Computed values

formula	symmetry	functional	formation energy [eV per atom]
CsMnS3	P-1	r2SCAN+rVV10	-0.94
Cu4TeSeS2	I-4, tetragonal	r2SCAN	-0.20
PuRu3C	Pm-3m	r2SCAN	-0.15
FePt8Zn2	C2/m, monoclinic	r2SCAN	-0.32
C12H15IO6	P21	r2SCAN+rVV10	-0.36
C28H16Cu2FeN12	P-1, triclinic	r2SCAN+rVV10	0.13
In3Ga	Cmcm, orthorhombic	r2SCAN	0.05
KHgNiCl6	C2, monoclinic	r2SCAN+U+rVV10	-1.01
CsSrMnBr5	C2/c, monoclinic	r2SCAN+U+rVV10	-1.84
C13H13NO2	P-1	r2SCAN+rVV10	-0.18
BaEr4Si5O17	P21/m, monoclinic	r2SCAN	-3.50
V2InC	P63/mmc, hexagonal	r2SCAN	-0.44
MnAsS	Pmn21, orthorhombic	r2SCAN	-0.53
Ag3NbCl2F6	C2/m, monoclinic	r2SCAN	-2.10
BaSnF6	R-3m, rhombohedral	r2SCAN	-3.36
VRuRh	P3m1	r2SCAN	-0.31